First-principles data

CsHf2N3 [P-3m1] | HSE06 | calculated energy band gap: 2.0 eV
CuLa₂Sr [P4mm] | r²SCAN | calculated energy band gap: 0.0 eV